Calculated properties

Within rev-vdW-DF2, the reaction AlH2(acac)* → AlH(acac)* + H* on Ir(111) (acac: acetylacetonate) (remark: this method puts whole depositions too far uphill; a bond is so stretched that an adsorbate may be little more than its pieces) is found to have a ΔE of reaction with adsorbates at infinite separation of -0.04 eV.
Within rev-vdW-DF2//r²SCAN+rVV10, the reaction C(CH3)3* → H* + CH2C(CH3)2(g) (β-hydride elimination; the group's β H atom goes to a surface Ge atom that is two bonds from its site) at the two atoms of one dimer (Ge-C(CH3)3 and Ge-H) on clean Ge(001)-(2×1) apart from the reaction site (2.56 nm² slab cell) (remark: not checked against measurements) is found to have a ΔE_rxn (separated products) of 1.67 eV, a ΔE_r to the adsorbed product state, prior to desorption of 0.83 eV and a product desorption energy of 0.84 eV.
Within optB88-vdW//rev-vdW-DF2, the surface step Ti(C2H5)I3* + H* → TiI3* + C2H6* on γ-TiAl(110) terminated by Al (remark: this method puts whole depositions too far uphill) is found to have a ΔE of reaction with adsorbates at infinite separation of -0.04 eV.
Within optB88-vdW//rev-vdW-DF2, the splitting of an adsorbed P2 molecule into 2 P adatoms on Mo(321) (remark: not checked against measurements) is found to have a ΔE of reaction with adsorbates at infinite separation of -1.49 eV.
Within optB88-vdW//rev-vdW-DF2, loss of one I atom from adsorbed SiFI to the surface, forming SiF* and I*, on Si-terminated TaSi2(10-12) (remark: not checked against measurements; the surface itself rearranges) is found to have a ΔE of reaction with adsorbates at infinite separation of -0.84 eV.
Within HSE06-D3(BJ)//r²SCAN+rVV10, the reaction Mo(CO)6 → Mo(CO)5* + CO at a full inhibitor layer of benzotriazole (bound by benzotriazole + NH2* → C6H4N3* + NH3; 3.4 per nm²) on amorphous Si3N4 film surface with NH2 and NH site densities of 4.3 and 4.3 nm⁻², respectively (lateral cell area: 1.16 nm²) (remark: not checked against measurements; its edge-sharing tetrahedra may be unusually reactive; one patch of a glass that a learned potential made; the slab has a lower form) is found to have a ΔE, separated reactants → adsorbed products of 1.19 eV and a ΔE_rxn (separated reactants → separated products) of 1.32 eV.
the reaction CH3C(C)C(CH2)CH3* + O* → CH3C(C)C(CH)CH3* + OH* on Ru(0001) was studied in rev-vdW-DF2 (remark: not checked against measurements), where its ΔE of reaction with adsorbates at infinite separation equals 0.17 eV.
Within r²SCAN+rVV10//rev-vdW-DF2, the reaction SiH2SiH2* → 2 SiH2* on Mo/Si-terminated tetragonal MoSi2(110) (remark: not checked against measurements) is found to have a ΔE of reaction with adsorbates at infinite separation of -0.37 eV.